Calculated properties

Formula, Space group, System, Functional, Remark, Highest-frequency Γ mode without LO–TO splitting [cm⁻¹]
Te2Se, P63mc, at 3 GPa, BEEF-vdW, without LO-TO splitting, 199